amorphous HfO2 capacitor with Ti3AlC(001) electrodes, Al atom (bonded to 1 O at 1.82 Å and 8 Ti at 2.70 to 3.16 Å; bonded to the added O; in the electrode's outer plane) at interstitial O (1.8 Å into the amorphous HfO2 from the electrode's outer plane) in a stack by LAK ΔSCF on r²SCAN geometries (remark: atoms' shifts narrowly missed their lab check; one small model of the interface; the stack's own moments are left out) → Al 2p XPS peak position in binding energy (EF = 0, calibrated to one measured peak) 72.69 eV